When a sheet of HfSn3Se8 is calculated with PBEsol, the calculated bandgap energy is 0.25 eV.
We ran PET-MAD-S 1.6 (machine-learned potential) on L12 AgAu<sub>3</sub> in Pm-3m and found that its E<sub>f</sub> is -0.03 eV/atom.
When the (11-20) surface of HfZrN2 in P-6m2 (4.7 Å film) is calculated with LDA, the DOS within ~0.2 eV of E<sub>F</sub> is 0.639 states/eV per atom.
When the (001) surface of Ti3CN2 in Immm (13.6 Å film) is calculated with PBE, the surface energy σ is 2.58 J/m^2.
When a neutral missing tungsten atom in NbWSe<sub>2</sub>S<sub>2</sub> in P3m1 (24-atom cell, from the pure elements) is calculated with PBE+D3(BJ), the formation energy is 5.19 eV.
When germanium incorporated on the tin sublattice (site 2 of 5) in NaSn<sub>2</sub> in C2/m (1 in 16) is calculated with LDA, the DOS within ~0.4 eV of E<sub>F</sub> is 0.186 states/eV per atom.
When the (0001) surface of alpha-quartz GeO2 in P3121 (5.7 Å film) is calculated with HSE06@PBE, the ionization potential is 9.52 eV.
We ran PBE on a (110)-oriented IrCuAl<sub>2</sub> surface in P4/mmm (8.4 Å film) and found that its workfunction is 4.76 eV.
When FeNi<sub>2</sub> in I4/mmm is calculated with MACE-MPA-0 (machine-learned potential), the C44 is 116.8 GPa.
We ran PBE on a (101)-oriented film of HfO<sub>2</sub> (about 9 Å thick) and found that its ionization potential is 6.92 eV.
When the (11-20) surface of Hf2CoAuSn2 in R3m (8.8 Å film) is calculated with LDA, the calculated bandgap energy is 0.00 eV.
When antimony incorporated on the silicon sublattice (site 5 of 5) in Si<sub>5</sub>Ge<sub>2</sub>Sn<sub>3</sub> in Cm (10% Sb) is calculated with r2SCAN, the DOS within ~0.4 eV of E<sub>F</sub> is 0.168 states/eV per atom.
When Ge3Si3N8 in P-6 is calculated with LDA, the calculated max. energy gap near E<sub>F</sub> is 3.053 eV and the calculated highest occupied to lowest unoccupied eigenvalue gap is 3.053 eV.
We ran PBE on NbSnS<sub>4</sub> in P2/m and found that its DOS within ~0.4 eV of E<sub>F</sub> is 0.355 states/eV per atom.
We ran PBE on a neutral Na-on-Cr antisite in NaCrN2 in I-42d (32-atom cell) and found that its DOS within ~0.4 eV of E<sub>F</sub> is 0.247 states/eV per atom and its largest local magnetic moment (spin contribution) is 0.687 Bohr magnetons.
We ran LAK on Zr<sub>3</sub>C<sub>2</sub>N in Immm (remark: doubtful: it includes the strain energy of another functional's geometry) and found that its E<sub>f</sub> is -1.32 eV/atom.
We ran r2SCAN on a neutral missing nitrogen atom (next to 3 Ga and 1 In) in InGa<sub>4</sub>N<sub>5</sub> in I-4 (30-atom cell, from the pure elements) and found that its formation energy is 3.50 eV.
When a neutral Se vacancy (site 2 of 5) in Mo4Se5S3 in Cm (24-atom cell, from the pure elements) is calculated with revPBE (remark: doubtful: it includes the strain energy of another functional's geometry), the formation energy is 2.16 eV.
When a (110)-oriented full-Heusler Co<sub>2</sub>CrSi surface (8.0 Å film) is calculated with PET-OMat-S (machine-learned potential), the surface energy σ is 2.06 J/m^2.
We ran RPBE on Ni<sub>2</sub>SiGe in Pmc2<sub>1</sub> and found that its DOS within ~0.2 eV of E<sub>F</sub> is 0.274 states/eV per atom.
We ran HSE06 on a 2D slab of PtS<sub>2</sub> and found that its electron affinity is 4.33 eV.
We ran MACE-MPA-0 (machine-learned potential) on Sr<sub>8</sub>Pt<sub>3</sub>Au<sub>5</sub>As<sub>8</sub> in Amm2 and found that its E<sub>f</sub> is -0.97 eV/atom.
When Ru<sub>2</sub>RhAl<sub>3</sub> in P-3m1 is calculated with PBE, the polarization-averaged intraband plasma energy is 5.590 eV, the bare in-plane plasma frequency ω<sub>p</sub>,ab is 5.656 eV, the ω<sub>p</sub> ∥ c is 5.456 eV, the ⟨ρλ⟩ (orientational average) is 10.23 10⁻¹⁶ Ω m², the ρλ perpendicular to the c-axis is 10.52 10⁻¹⁶ Ω m² and the bulk resistivity × MFP, c direction is 9.689 10⁻¹⁶ Ω m².
When the (11-20) surface of Al3InAsSb3 in R3m (8.7 Å film) is calculated with PBEsol, the ionization potential is 4.69 eV.
We ran LDA on a 2D slab of PbSn<sub>2</sub>O<sub>3</sub> in P2<sub>1</sub>/m (1 layer) and found that its ionization potential is 5.18 eV.
We ran BLYP on a (001)-oriented Li<sub>2</sub>Pt<sub>3</sub>B surface in P4<sub>3</sub>32 (6.8 Å film) (remark: doubtful: it includes the strain energy of another functional's geometry) and found that its surface energy σ is 1.08 J/m^2.
When HfTi<sub>2</sub>N<sub>3</sub> in I4/mmm is calculated with PBEsol, the unit cell dimension a is 3.059 angstrom and the lattice parameter c is 12.98 angstrom.
We ran LDA on a (100)-oriented PdNiGe<sub>2</sub> surface in Pmn2<sub>1</sub> (7.0 Å film) (remark: doubtful: it includes the strain energy of another functional's geometry) and found that its surface energy σ is 1.55 J/m^2.
We ran SevenNet-0 (machine-learned potential) on a (11-20)-oriented GaAlN<sub>2</sub> surface in P3m1 (6.3 Å film) and found that its surface energy σ is 1.90 J/m^2.
We ran PBEsol on HfTiSi<sub>4</sub> in P2/c (remark: without LO-TO splitting) and found that its ω<sub>max</sub>(Γ) is 408 cm⁻¹.
When a (001)-oriented film of SnGeO<sub>4</sub> (about 8 Å thick ({101} on the underlying tetragonal axes)) is calculated with LAK, the electron affinity is 6.07 eV.
We ran MACE-MPA-0+D3(BJ) (machine-learned potential) on a (010)-oriented In<sub>2</sub>GaP<sub>2</sub>As surface in Imm2 (12.3 Å film) and found that its surface energy σ is 0.85 J/m^2.